Computed values

monoclinic Y3SnSe2 (C2/c); r2SCAN+rVV10; volume per atom 26 Å^3/atom
tetragonal NaHg6Tl (P4/mmm); r2SCAN; volume per atom 26 Å^3/atom
U4PSe3 (P2/m); r2SCAN; volume per atom 25 Å^3/atom
tetragonal U3Si2 (P4/mbm); r2SCAN; volume per atom 22 Å^3/atom
monoclinic Ba2AmMoO6 (C2/m); r2SCAN+U; volume per atom 15 Å^3/atom
orthorhombic ErOsB2 (Pnma); r2SCAN; volume per atom 12 Å^3/atom
orthorhombic TiNb2Sn (Ama2); r2SCAN; volume per atom 18 Å^3/atom
monoclinic C14H10Li2O6 (P21/c); r2SCAN+rVV10; volume per atom 9 Å^3/atom
triclinic Co2IrBr8 (P-1); r2SCAN+U+rVV10; volume per atom 26 Å^3/atom
CeOSe (P4/nmm); r2SCAN; volume per atom 18 Å^3/atom
monoclinic Cs4CoCl6 (Cc); r2SCAN+U+rVV10; volume per atom 37 Å^3/atom
tetragonal Mg2CuAl (P4mm); r2SCAN; volume per atom 17 Å^3/atom
tetragonal NbV2Al4 (I4/mmm); r2SCAN; volume per atom 15 Å^3/atom
rhombohedral Sr6PdAu (R-3); r2SCAN; volume per atom 45 Å^3/atom
ScAg8Al4 (I4/mmm); r2SCAN; volume per atom 17 Å^3/atom
CaAuIn4 (Cmcm); r2SCAN; volume per atom 25 Å^3/atom
hexagonal Ta6MnGa2 (P-62m); r2SCAN; volume per atom 17 Å^3/atom
monoclinic PbNi3(P2O7)2 (P21/c); r2SCAN+U; volume per atom 11 Å^3/atom
monoclinic V6W2Al (C2/m); r2SCAN; volume per atom 14 Å^3/atom
rhombohedral Ba8Pt3Si43 (R32); r2SCAN; volume per atom 21 Å^3/atom
monoclinic CdReO4Br (C2/m); r2SCAN; volume per atom 22 Å^3/atom
triclinic Y7FeBr12 (P-1); r2SCAN+rVV10; volume per atom 30 Å^3/atom
triclinic Rb7SmFe6O2(PO4)8 (P-1); r2SCAN+U; volume per atom 15 Å^3/atom
rhombohedral Ni3PdZn4 (R-3m); r2SCAN; volume per atom 12 Å^3/atom
Ti3GaAl2 (Cmmm); r2SCAN; volume per atom 16 Å^3/atom
KCm2NbO6 (C2/m); r2SCAN; volume per atom 15 Å^3/atom
hexagonal ScNi2Zn3 (P6/mmm); r2SCAN; volume per atom 14 Å^3/atom
monoclinic BaAgIn (C2/m); r2SCAN; volume per atom 31 Å^3/atom
tetragonal LaNiRhGaSb (P4/nmm); r2SCAN; volume per atom 20 Å^3/atom
rhombohedral Mn2Fe3Nb(PO4)6 (R3); r2SCAN+U; volume per atom 13 Å^3/atom
orthorhombic Sc6Ru2Al (Immm); r2SCAN; volume per atom 21 Å^3/atom
orthorhombic Rh2SnSb (Pmn21); r2SCAN; volume per atom 19 Å^3/atom